Calculations on Sm7Mo7O30 (space group R-3) (temperature: 300) with r²SCAN+U yield a four-phonon contribution to the total scattering rate of heat-carrying phonons at room temperature (BTE, r2SCAN+U) of 9.2 % and a thermal-conductivity-weighted median phonon mean free path Λ_50 at room temperature (Boltzmann transport, r2SCAN with Hubbard U) of 18.6 nm. Calculations on Mg2VO3 (space group P-3m1) (temperature: 300) with r²SCAN+U yield a four-phonon contribution to the total scattering rate of heat-carrying phonons at room temperature (BTE, r2SCAN+U) of 9.4 %, a thermal-conductivity-weighted median phonon mean free path Λ_50 at room temperature (Boltzmann transport, r2SCAN with Hubbard U) of 27.2 nm and an increase in κ_L for isotopically pure versus natural material at room temperature in r2SCAN+U of 7.7 %. Calculations on WBO4 (space group I41/amd) (temperature: 300) with r²SCAN+U yield a four-phonon contribution to the total scattering rate of heat-carrying phonons at room temperature (BTE, r2SCAN+U) of 2.8 %, a thermal-conductivity-weighted median phonon mean free path Λ_50 at room temperature (Boltzmann transport, r2SCAN with Hubbard U) of 146.5 nm and an increase in κ_L for isotopically pure versus natural material at room temperature in r2SCAN+U of 1.5 %. With r²SCAN+U, we obtain for Al2TiV2O10 (space group P21/m) (temperature: 300) a four-phonon contribution to the total scattering rate of heat-carrying phonons at room temperature (BTE, r2SCAN+U) of 3.3 % and a thermal-conductivity-weighted median phonon mean free path Λ_50 at room temperature (Boltzmann transport, r2SCAN with Hubbard U) of 41.7 nm. With r²SCAN+U, we obtain for CrTaO4 (space group P2/m) (temperature: 300) a four-phonon contribution to the total scattering rate of heat-carrying phonons at room temperature (BTE, r2SCAN+U) of 9.0 % and a thermal-conductivity-weighted median phonon mean free path Λ_50 at room temperature (Boltzmann transport, r2SCAN with Hubbard U) of 29.5 nm. With r²SCAN+U, we obtain for Mg3VO4 (space group Pm-3m) (temperature: 300) a four-phonon contribution to the total scattering rate of heat-carrying phonons at room temperature (BTE, r2SCAN+U) of 8.3 % and a thermal-conductivity-weighted median phonon mean free path Λ_50 at room temperature (Boltzmann transport, r2SCAN with Hubbard U) of 84.4 nm. With r²SCAN+U, we obtain for Sm2VO5 (space group Pnma) (temperature: 300) a four-phonon contribution to the total scattering rate of heat-carrying phonons at room temperature (BTE, r2SCAN+U) of 3.9 % and a thermal-conductivity-weighted median phonon mean free path Λ_50 at room temperature (Boltzmann transport, r2SCAN with Hubbard U) of 73.5 nm. With r²SCAN+U, we obtain for murdochite (PbCu6O8) (temperature: 300, grain: 50) a four-phonon contribution to the total scattering rate of heat-carrying phonons at room temperature (BTE, r2SCAN+U) of 3.9 %, a thermal-conductivity-weighted median phonon mean free path Λ_50 at room temperature (Boltzmann transport, r2SCAN with Hubbard U) of 108.3 nm and a κ_L/κ_L,bulk for 50 nm grains at room temperature (r2SCAN+U) of 38 %. Calculations on TaV3O6 (space group R3) (temperature: 300) with r²SCAN+U yield a four-phonon contribution to the total scattering rate of heat-carrying phonons at room temperature (BTE, r2SCAN+U) of 2.2 %, a thermal-conductivity-weighted median phonon mean free path Λ_50 at room temperature (Boltzmann transport, r2SCAN with Hubbard U) of 119.7 nm and an increase in κ_L for isotopically pure versus natural material at room temperature in r2SCAN+U of 0 %. Calculations on Na2PbNiO4 (space group P4122) (temperature: 300) with r²SCAN+U yield a four-phonon contribution to the total scattering rate of heat-carrying phonons at room temperature (BTE, r2SCAN+U) of 3.5 % and a thermal-conductivity-weighted median phonon mean free path Λ_50 at room temperature (Boltzmann transport, r2SCAN with Hubbard U) of 75.5 nm. Calculations on Zn2W3O8 (space group P213) with r²SCAN+U yield a four-phonon contribution to the total scattering rate of heat-carrying phonons at room temperature (BTE, r2SCAN+U) of 2.9 %. With r²SCAN+U, we obtain for MgRh2TiO6 (space group Pc) a four-phonon contribution to the total scattering rate of heat-carrying phonons at room temperature (BTE, r2SCAN+U) of 3.5 % and a κ_L/CLTE ratio at room temperature calculated with r2SCAN+U of 2.02 MW/m. With r²SCAN+U+rVV10, we obtain for MnV3Cl8 (space group P-3m1) (temperature: 300) a four-phonon contribution to the total scattering rate of heat-carrying phonons at room temperature (BTE, r2SCAN+U) of 9.0 % and a thermal-conductivity-weighted median phonon mean free path Λ_50 at room temperature (Boltzmann transport, r2SCAN with Hubbard U) of 31.3 nm. Calculations on Ni3B7O13I (space group R3c) (temperature: 300) with r²SCAN+U yield a four-phonon contribution to the total scattering rate of heat-carrying phonons at room temperature (BTE, r2SCAN+U) of 5.2 % and a thermal-conductivity-weighted median phonon mean free path Λ_50 at room temperature (Boltzmann transport, r2SCAN with Hubbard U) of 55.9 nm. Calculations on KCoO2 (space group Pbca) (temperature: 300) with r²SCAN+U+rVV10 yield a four-phonon contribution to the total scattering rate of heat-carrying phonons at room temperature (BTE, r2SCAN+U) of 16.0 % and a thermal-conductivity-weighted median phonon mean free path Λ_50 at room temperature (Boltzmann transport, r2SCAN with Hubbard U) of 11.1 nm. With r²SCAN+U, we obtain for Ag2TiO3 (space group P63) a four-phonon contribution to the total scattering rate of heat-carrying phonons at room temperature (BTE, r2SCAN+U) of 14.2 %. With r²SCAN+U, we obtain for CdMn7In16O32 (space group P-43m) (temperature: 300, grain: 50) a four-phonon contribution to the total scattering rate of heat-carrying phonons at room temperature (BTE, r2SCAN+U) of 3.9 %, a thermal-conductivity-weighted median phonon mean free path Λ_50 at room temperature (Boltzmann transport, r2SCAN with Hubbard U) of 261.7 nm and a κ_L/κ_L,bulk for 50 nm grains at room temperature (r2SCAN+U) of 26 %. With r²SCAN+U, we obtain for NaNi2O4 (space group P21/m) (temperature: 300) a four-phonon contribution to the total scattering rate of heat-carrying phonons at room temperature (BTE, r2SCAN+U) of 9.7 % and a thermal-conductivity-weighted median phonon mean free path Λ_50 at room temperature (Boltzmann transport, r2SCAN with Hubbard U) of 16.4 nm. With r²SCAN+U, we obtain for Mg2FeGaAl2O8 (space group Imm2) (temperature: 300) a four-phonon contribution to the total scattering rate of heat-carrying phonons at room temperature (BTE, r2SCAN+U) of 2.3 % and a thermal-conductivity-weighted median phonon mean free path Λ_50 at room temperature (Boltzmann transport, r2SCAN with Hubbard U) of 108.6 nm. With r²SCAN+U, we obtain for V2W2O11 (space group P21/c) (temperature: 300) a four-phonon contribution to the total scattering rate of heat-carrying phonons at room temperature (BTE, r2SCAN+U) of 14.7 % and a thermal-conductivity-weighted median phonon mean free path Λ_50 at room temperature (Boltzmann transport, r2SCAN with Hubbard U) of 4.0 nm. With r²SCAN+U, we obtain for LiCr(CO3)2 (space group R-3) (temperature: 300) a four-phonon contribution to the total scattering rate of heat-carrying phonons at room temperature (BTE, r2SCAN+U) of 13.4 % and a thermal-conductivity-weighted median phonon mean free path Λ_50 at room temperature (Boltzmann transport, r2SCAN with Hubbard U) of 24.0 nm. With r²SCAN+U, we obtain for La2W3O12 (space group C2/c) (temperature: 300) a four-phonon contribution to the total scattering rate of heat-carrying phonons at room temperature (BTE, r2SCAN+U) of 10.5 % and a thermal-conductivity-weighted median phonon mean free path Λ_50 at room temperature (Boltzmann transport, r2SCAN with Hubbard U) of 16.5 nm. Calculations on scheelite-type SrMoO4 (space group I41/a) with r²SCAN+U yield a four-phonon contribution to the total scattering rate of heat-carrying phonons at room temperature (BTE, r2SCAN+U) of 7.9 %. With r²SCAN+U, we obtain for WMoO4 (space group Cmmm) (temperature: 300) a four-phonon contribution to the total scattering rate of heat-carrying phonons at room temperature (BTE, r2SCAN+U) of 3.2 %, a thermal-conductivity-weighted median phonon mean free path Λ_50 at room temperature (Boltzmann transport, r2SCAN with Hubbard U) of 71.3 nm and an increase in κ_L for isotopically pure versus natural material at room temperature in r2SCAN+U of 3.2 %.